Computed values

Q: What does r²SCAN+rVV10 give for tetragonal CaNiAs [#109]?
A: The total magnetic moment per atom is 0.00 μB per atom.

Q: What does HSE06 hybrid DFT give for CdSiP2 [Pna21] (carriers: holes)?
A: The minimum effective mass of holes over all directions at the HSE06 level is 0.23 m_e, the HSE06 hole effective mass along the heaviest direction is 1.41 m_e, the assured valence-band density of states effective mass at the HSE06 level is 0.65 m_e, the Nv*K* for holes (HSE06) is 1.5, the assured Nv*K* for holes (HSE06) is 1.5 and the minimum vertical separation between the two highest valence bands near the VBM (HSE06) is 0.14 eV.

Task: estimate the r²SCAN+rVV10 result for the tetragonal Cd3ZnTe4(110) surface [#121].
Answer: electron affinity at the semilocal level 4.05 eV and ionisation energy I at the semilocal level 5.45 eV

Q: What does r2SCAN meta-GGA give for tetragonal Pd5S [#87]?
A: The computed VBM–CBM gap is 0.00 eV.